rev-vdW-DF2 predicts that the reaction MoH2Cp2* + O* → MoH2(Cp)* + cyclo[CH(O)CHCHCHCH]* on Mo(321) (remark: this method missed its lab check; only an estimate, as no saddle converged) has an Ea relative to separately adsorbed reactants of 2.37 eV. r2SCAN+rVV10//rev-vdW-DF2 predicts that the reaction Ir(Cp)* + O* → Ir(cyclo[CCHCHCHCH])* + OH* on Ir(111) (remark: the same calculation in rev-vdW-DF2 missed its lab check) has an Ea relative to separately adsorbed reactants of 1.95 eV. r2SCAN+rVV10//rev-vdW-DF2 gives the reaction RuO3(OH)* + H* → RuO3* + H2O* on Ru(0001) (remark: the same calculation in rev-vdW-DF2 missed its lab check; a lower path, on which other bonds change too, may exist) an Ea relative to separately adsorbed reactants of 1.79 eV. RPBE//rev-vdW-DF2 gives the surface step TaBr5* + Al* ⟶ TaBr4* + AlBr* on Al3Ta(110) terminated by Al (remark: the saddle has no imaginary mode on a rigid slab; a lower path, on which other bonds change too, may exist; further bonds break past the saddle) an Ea relative to separately adsorbed reactants of 0.80 eV. r2SCAN+rVV10//rev-vdW-DF2 gives the TiF4* + AlH3* ⟶ AlH3F* + TiF3* step at the Al-terminated γ-TiAl (110) slab (remark: the same calculation in rev-vdW-DF2 missed its lab check; the slab's lower magnetic state isn't used) an Ea relative to separately adsorbed reactants of 0.61 eV. r2SCAN+rVV10//rev-vdW-DF2 gives cyclo[CH2CH2CHCHCH2CHCHCH](ads) + O(ads) → cyclo[CCH2CH2CHCHCH2CHCH](ads) + OH(ads) on Rh(211) (remark: the same calculation in rev-vdW-DF2 missed its lab check; the slab's lower magnetic state isn't used) an Ea relative to separately adsorbed reactants of 1.18 eV. RPBE//rev-vdW-DF2 gives *Al(CH3)2BrCl + *ScBr2 → *Al(CH3)BrCl + *Sc(CH3)Br2 on the mixed Al/Sc-terminated Al3Sc(111) surface (remark: the saddle is only one stage's, and another may be higher; DFT didn't follow the whole path) an Ea relative to separately adsorbed reactants of 1.01 eV. RPBE//rev-vdW-DF2 gives AlH(CH3)2* + TiCl4* → AlH(CH3)2Cl* + TiCl3* on Al3Ti(110) (Al termination) (remark: the program warned about an electronic state) an Ea relative to separately adsorbed reactants of 0.59 eV.